HSE06 predicts that the complex formed by antisite Si on the N sublattice and O in an interstitial position in β-trisilicon tetranitride (ground-state configuration in each charge state) (remark: not checked against measurements) has a (3−/−) level relative to the valence band maximum of 4.84 eV, a dε(-1/-3)/dP, referenced to the VBM of -18 meV/GPa and a pressure coefficient of the depth of the (-1/-3) charge transition level below the conduction band edge of 32 meV/GPa.
HISS predicts that a vacancy of C in 4H-SiC [P63mc] (on the quasi-cubic site of C, net spin 0 μB at charge +2 and 1 μB at charge +1) (remark: this method missed its lab check) has a (+/2+) level relative to the valence band maximum of 2.03 eV and a (+/2+) level's depth below the conduction band minimum of 1.65 eV.
r²SCAN+rVV10 with HSE06 band edges predicts that interstitial F in AlSb [F-43m] (remark: a lower state may be missing; spin-orbit coupling matters here, and is left out) has a (−/+) level relative to the valence band maximum of 0.27 eV and a (−/+) level's depth below the conduction band minimum of 1.49 eV.
HSE06 + a hydrogenic model with r²SCAN's band mass predicts that a Hf atom occupying an In lattice site in wurtzite indium mononitride (remark: an unsure finite-size correction; spin-orbit coupling matters here, and is left out; less sure for a partly filled d or f shell; this method missed its lab check) has a (0/+) level relative to the valence band maximum of 0.68 eV and a (0/+) level's depth below the conduction band minimum of 0.00 eV.